| crystal | space group | system | method | remark | result |
|---|---|---|---|---|---|
| LaY2Pd9 | P4/mmm | N_i^{0} center, calculated in a cell of 24 atoms | HSE06 | - | electronic density of states near the Fermi level (within about 0.4 eV) 0.180 states/eV per atom |
| Pb6SSe3Te2 | P4mm | Se_Te^{0} center (site 1 of 2), calculated in a cell of 24 atoms | r²SCAN | - | calculated maximum gap around the Fermi energy 0.693 eV; calculated occupied-unoccupied gap 0.693 eV |
| titanium trialuminide | - | thin (111)-oriented layer, ca. 9 Å thick, outermost aluminum exchanged for platinum | GGA-PBEsol | - | calculated energy gap 0.0 eV |
| TiTa4Nb5 | P4/mmm | (101) surface, 9.6 Å film | HSEsol+SOC | doubtful: it includes the strain energy of another functional's geometry | γ_surf 2.6 J/m2 |
| Ti4Mn4Co4SnGe3 | P-43m | - | MACE-MPA-0 (machine-learned potential) | - | Hill-averaged shear modulus G_H 84.95 GPa; VRH-averaged elastic modulus E 216.9 GPa; highest phonon frequency at q = 0 for the cell used in the calculation 305.7 cm^-1; enthalpy of mixing ΔH_mix from the F-43m end members TiMnCoGe and TiMnCoSn 18.09 meV atom⁻¹; Poisson's ratio (Hill) 0.277; longitudinal wave velocity of the polycrystalline aggregate 5.914 km s⁻¹ |
| Nb3Ru | Cmcm | (110) surface, 10.4 Å film | GGA-PBEsol | - | γ_surf 3.1 J/m2 |
| Mg2Ru2Sn | - | thin (100)-oriented layer, film thickness ~10 Å, plane indexed on the ordered lattice, Ag replacing the outermost Mg atoms | r²SCAN | doubtful: the cells may be in different spin or electronic states, so their differences needn't come from the stated change | E_vac − E_F 4.3 eV |
| Ba5Se4Te | Immm | - | PET-OMAD-S (machine-learned potential) | without LO-TO splitting | ω_max(Γ) 144 cm^-1 |
| zinc-blende ZnS | F-43m | Pt substituting for Zn, 1 in 16 | r²SCAN | - | unit-cell parameter a 5.395 Å; ⟨d_NN⟩ (dopant site, 4-fold coordination) 2.383 Å; relative change in volume per atom 0.354 % |
| La5AlSe8 | I-4 | Vac_La^{0} center (site 1 of 2), calculated in a cell of 28 atoms | GGA-PBEsol | - | calculated maximum gap around the Fermi energy 0.861 eV; calculated occupied-unoccupied gap 0.000 eV |
| Sr2MgIr4Sn3 | P-4m2 | - | OFR2 | - | electronic density of states near the Fermi level (within about 0.4 eV) 0.416 states/eV per atom |
| Y2Co3ZnGe4 | C222 | Lu_Y center, 1 in every 6 substituted | r²SCAN | - | electronic density of states near the Fermi level (within about 0.4 eV) 0.566 states/eV per atom; near-E_F spin polarization -11.04 %; largest single-site spin moment (m_max) 1.604 Bohr magnetons |
| Pt5Pd4 | Immm | (001) surface plane, 5.8 Å slab | GGA-PBEsol | - | γ_surf 2.2 J/m2 |
| In4S2Se3Te | Pm | ultrathin sheet, N = 2 layers | PBEsol+D3 | - | calculated energy gap 0.0 eV |
| Pd2TeSe6 | P-31m | (0001) surface plane, 4.8 Å slab | PET-MAD-S 1.6 (machine-learned potential) | - | γ_surf 0.1 J/m2 |
| PtNi3CuAl3 | P4mm | Fe_Pt center, 1 in every 4 substituted | r²SCAN | - | energy of substitution 1.6 eV |
| Ti4Ga5Sn | P4/m | (110) surface, 9.0 Å film | r²SCAN | - | γ_surf 2.0 J/m2 |
| YNiCu | Pmma | (110) surface plane, 9.4 Å slab | HSE06 | - | calculated energy gap 0.0 eV |
| Sr2TiO3F2 | P4/nmm | - | r2SCAN+D3(BJ) | - | ΔE_f -3.7 eV/atom |
| Hf2VZn | P4/mmm | (110) surface plane, 6.9 Å slab | r²SCAN | - | net magnetization 0.6 μB per atom |
| SnSi5Ge6 | P2 | Sn_Ge^{0} center (next to 4 Si), calculated in a cell of 24 atoms | HSE06 | - | calculated maximum gap around the Fermi energy 0.917 eV; calculated occupied-unoccupied gap 0.917 eV |
| In2Al5As7 | R3m | Pb_In center (site 1 of 2), 1 in every 6 substituted | r²SCAN | - | unit-cell parameter a 4.102 Å; c 71.02 Å; ⟨d_NN⟩ (dopant site, 4-fold coordination) 2.747 Å; relative change in volume per atom 1.017 % |
| Pt2Au2Cu3 | P-1 | In_Au center, 1 in every 8 substituted | r²SCAN | - | unit-cell parameter a 2.802 Å; length of lattice vector b 6.048 Å; c 6.684 Å; ⟨d_NN⟩ (dopant site, 12-fold coordination) 2.773 Å; relative change in volume per atom 0.552 % |
| BaZrPd2Sb2 | P-3m1 | (11-20) surface plane, 9.1 Å slab | GGA-PBEsol | - | E_vac − E_F 3.6 eV |